DFT results

amorphous In-Zn-O with In:Zn = 5:1, In atom (bonded to 5 O and 1 H; to 5 O without the defect; 2.36 Å from the defect) at interstitial H (charge -1; as H on metal; nearest metals Zn at 1.7 Å, In at 2.2 Å, In at 2.4 Å, Zn at 3.1 Å and In at 3.1 Å) by LAK on r2SCAN geometries (remark: such values missed their lab check, which had only other elements; a learned potential made the glass; usually not the lowest form at this charge; includes a lasting rearrangement of the glass; the sign means little, as η is near 1) -> quadrupole coupling C_Q of ¹¹⁵In 225 MHz
amorphous In-Zn-O with In:Zn = 2:1, In atom (bonded to 6 O; 3.66 Å from the defect) at interstitial H (charge -1; as H on metal; nearest metals Zn at 1.6 Å, Zn at 2.2 Å, Zn at 2.7 Å, In at 2.8 Å and Zn at 3.0 Å) by r2SCAN (remark: such values missed their lab check, which had only other elements; a learned potential made the glass; usually not the lowest form at this charge; includes a lasting rearrangement of the glass) -> quadrupole coupling C_Q of ¹¹⁵In 163 MHz, field-gradient asymmetry η 0.54